DFT results

## Ge, Cr interstitial (Cr(i)), at the measured lattice, charge +1, spin 5/2, about Td symmetry, nucleus: Cr with 10 Ge at 2.57 to 2.86 Å, part of the defect and with the most spin
PBEsol on HSE06 geometries results
remark: transition-metal guests' couplings missed their lab check; the orbital term is left out, and may be large
A_iso(⁵³Cr): 15.3 MHz
axial part (A∥ − A_iso)/2 of the ⁵³Cr hyperfine tensor: 0.00 MHz

## rutile SnO2 (P42/mnm), Cr on Sn's site, charge 0, spin 1, about D2h symmetry, nucleus: Cr with 6 O at 1.93 to 1.96 Å, part of the defect and with the most spin
PBEsol on HSE06 geometries results
remark: transition-metal guests' couplings missed their lab check; the orbital term is left out, and may be large
A_iso(⁵³Cr): 27.0 MHz
axial part (A∥ − A_iso)/2 of the ⁵³Cr hyperfine tensor: -8.92 MHz